DFT results

| crystal | system | method | remark | binding energy (positive if bound) relative to a free F atom (charge +1 before and after) [eV] | binding energy (positive if bound) relative to a free F atom (charge 0 before and after) [eV] | binding energy (positive if bound) relative to a free F atom (Fermi level at the VBM of 4H-SiC) [eV] | binding energy (positive if bound) relative to a free F atom (Fermi level at mid-gap of 4H-SiC) [eV] | binding energy (positive if bound) relative to a free F atom (Fermi level at the CBM of 4H-SiC) [eV] |
|---|---|---|---|---|---|---|---|---|
| V_O+F near the SiO₂/4H-SiC polar-face interfaces | 3.1 Å into the amorphous SiO2 from interface 1, the Si face, (0001), of 4H-SiC against SiO2 | HISS | one site in one model; not checked against measurements | 7.00 | 4.54 | 5.53 | 5.69 | 4.68 |